DFT results

| compound | symmetry | system | theory | density of states within about 0.4 eV of the Fermi level [states/eV per atom] |
|---|---|---|---|---|
| MgAuF4 | P21/c | - | MS1 | 0.270 |
| Co2NiRuSi8 | P4/mmm | +3% biaxial strain in the (001) plane | rSCAN | 0.363 |